Calculated properties

trigonal GaAlNP (space group P3m1), -2% (10-10) biaxial strain; r2SCAN+rVV10; strain energy: 9.278 meV atom⁻¹; average in-plane stress (tensile positive): -5.016 GPa
monoclinic Sc<sub>5</sub>InN<sub>6</sub> (space group C2/m), -0.5% (100) biaxial strain; DFT (PBEsol); strain energy: 0.889 meV atom⁻¹; average in-plane stress (tensile positive): -2.292 GPa
anatase-type ZrO2 (space group I41/amd), +3% uniaxial strain along [001]; DFT-LDA; strain energy: 5.045 meV atom⁻¹; longitudinal stress in uniaxial tension (+) or compression (−): 3.892 GPa
Cd8S7Se (space group P3m1), +3% uniaxial strain along [1-100]; PET-OMAD-S (machine-learned potential); strain energy: 3.403 meV atom⁻¹; longitudinal stress in uniaxial tension (+) or compression (−): 1.498 GPa
PdNi3Si4 (space group Pm), +2.25% biaxial strain in the (100) plane, other dimensions held; GFN1-xTB (tight binding) (remark: doubtful: it relaxed to a cell whose proportions differ from the given one's by over 8%); strain energy: 9.040 meV atom⁻¹; average in-plane stress (tensile positive): 3.856 GPa
rhombohedral Bi<sub>2</sub>Te<sub>3</sub> (dibismuth tritelluride) (space group R-3m), -0.8% (0001) biaxial strain; GFN1-xTB (tight binding); strain energy: 0.510 meV atom⁻¹; average in-plane stress (tensile positive): -0.344 GPa
HfZr2NbO8 (space group P-4m2), -3% biaxial strain in the (110) plane, other dimensions held; MACE-MPA-0 (machine-learned potential); strain energy: 32.64 meV atom⁻¹; average in-plane stress (tensile positive): -16.27 GPa
cubic Cs<sub>2</sub>TlBiBr<sub>6</sub> (space group Fm-3m), -2.25% (001) biaxial strain, out-of-plane dimension fixed; SevenNet-l3i5+D3(BJ) (machine-learned potential); strain energy: 6.555 meV atom⁻¹; average in-plane stress (tensile positive): -1.211 GPa
GeSi2N4 (space group Pm), +1.5% uniaxial strain along [010]; DFT (PBE); strain energy: 3.294 meV atom⁻¹; longitudinal stress in uniaxial tension (+) or compression (−): 6.327 GPa
CdZnO2 (space group P-4m2), -1.2% biaxial strain in the (001) plane; DFT (PBEsol); strain energy: 0.939 meV atom⁻¹; average in-plane stress (tensile positive): -0.845 GPa
orthorhombic SnGe<sub>7</sub> (space group Pmm2), +1.6% (001) biaxial strain, out-of-plane dimension fixed; DFT (PBE); strain energy: 5.129 meV atom⁻¹; average in-plane stress (tensile positive): 2.026 GPa
Y2Sc2InGa2N7 (space group Imm2), +2% biaxial strain in the (010) plane, other dimensions held; MACE-MPA-0 (machine-learned potential); strain energy: 11.94 meV atom⁻¹; average in-plane stress (tensile positive): 7.438 GPa
rutile MgF2 (space group P42/mnm), -4.5% uniaxial strain along [100], other dimensions held; PBE+D3; strain energy: 10.87 meV atom⁻¹; longitudinal stress in uniaxial tension (+) or compression (−): -6.029 GPa
zinc-blende aluminium arsenide (space group F-43m), -3% (001) biaxial strain; GFN1-xTB (tight binding); strain energy: 10.44 meV atom⁻¹; average in-plane stress (tensile positive): -2.708 GPa
In3AuSn (space group Cm), +1.2% biaxial strain in the (001) plane; PET-MAD-S 1.6 (machine-learned potential); strain energy: 1.243 meV atom⁻¹; average in-plane stress (tensile positive): 0.703 GPa
tetragonal ordered In0.25Ga0.25Al0.5Sb (space group No. 115), -1% uniaxial deformation along [110]; DFT (PBE); strain energy: 0.490 meV atom⁻¹; longitudinal stress in uniaxial tension (+) or compression (−): -0.481 GPa
orthorhombic Al<sub>6</sub>PAs<sub>3</sub>Sb<sub>2</sub> (space group Pmm2), +1.2% uniaxial strain parallel to [010]; MACE-MPA-0+D3(BJ) (machine-learned potential); strain energy: 0.885 meV atom⁻¹; longitudinal stress in uniaxial tension (+) or compression (−): 0.976 GPa
monoclinic HfZrCl<sub>8</sub> (space group P2), +3% (001) biaxial strain, out-of-plane dimension fixed; PET-OMAD-S+D3(BJ) (machine-learned potential); strain energy: 4.991 meV atom⁻¹; average in-plane stress (tensile positive): 0.921 GPa
WMoSe<sub>4</sub>, two-dimensional structure, in-plane strain: +1%, biaxial; DFT (PBE); strain energy: 2.434 meV atom⁻¹; mean normal membrane stress (tension positive): 1.328 N/m
β-silver aluminium oxide, +1.2% (010) biaxial strain; WC; strain energy: 1.420 meV atom⁻¹; average in-plane stress (tensile positive): 1.530 GPa
orthorhombic Ag<sub>7</sub>Cd (space group Cmmm), -2% (010) biaxial strain; DFT-LDA (remark: doubtful); strain energy: 5.367 meV atom⁻¹
monoclinic Ga<sub>5</sub>AlN<sub>6</sub> (space group Cm), +1.6% (001) biaxial strain; DFT (PBEsol); strain energy: 6.071 meV atom⁻¹; average in-plane stress (tensile positive): 5.433 GPa
FeCoNi (space group P3m1), +1% biaxial strain in the (0001) plane; PET-OMat-S (machine-learned potential); strain energy: 2.520 meV atom⁻¹; average in-plane stress (tensile positive): 3.532 GPa
orthorhombic Mg<sub>2</sub>Cd<sub>2</sub>SeTe<sub>3</sub> (space group Fmm2), +2.4% (001) biaxial strain; DFT (PBEsol); strain energy: 3.986 meV atom⁻¹; average in-plane stress (tensile positive): 0.842 GPa
monoclinic ordered CdSe0.25S0.25Te0.5 (space group No. 6), (001)-plane biaxial strain: -1.2%; DFT (PBEsol); strain energy: 2.044 meV atom⁻¹; average in-plane stress (tensile positive): -0.791 GPa
orthorhombic BaPbZr<sub>2</sub>O<sub>6</sub> (space group Pmm2), +1% uniaxial strain parallel to [010]; SevenNet-0 (machine-learned potential); strain energy: 0.938 meV atom⁻¹; longitudinal stress in uniaxial tension (+) or compression (−): 1.904 GPa
Al2TaNbO8 (space group Cm), +3.6% biaxial strain in the (001) plane, other dimensions held; DFT (PBEsol); strain energy: 38.92 meV atom⁻¹; average in-plane stress (tensile positive): 13.37 GPa
hexagonal CsBa2AsBr2 (space group P-6m2, No. 187), (0001)-plane biaxial strain: +1.5%; DFT (PBE); strain energy: 2.574 meV atom⁻¹; average in-plane stress (tensile positive): 0.641 GPa
monoclinic In<sub>2</sub>Ga<sub>2</sub>SbBi<sub>3</sub> (space group Pm), -3.6% (001) biaxial strain, out-of-plane dimension fixed; MACE-MPA-0 (machine-learned potential); strain energy: 13.84 meV atom⁻¹; average in-plane stress (tensile positive): -2.269 GPa
KSrCO3F (space group P-6m2), +1.5% uniaxial strain along [0001]; PBE+D3(BJ)-ATM; strain energy: 1.024 meV atom⁻¹; longitudinal stress in uniaxial tension (+) or compression (−): 1.318 GPa
rhombohedral In<sub>3</sub>GaAs<sub>4</sub> (space group R3m), +1.6% (0001) biaxial strain, out-of-plane dimension fixed; MACE-MPA-0 (machine-learned potential); strain energy: 5.452 meV atom⁻¹; average in-plane stress (tensile positive): 1.864 GPa
HfZrSn2Te8, sheet, -0.75% biaxial strain in its plane; PET-OMat-S (machine-learned potential); strain energy: 0.789 meV atom⁻¹; mean normal membrane stress (tension positive): -0.351 N/m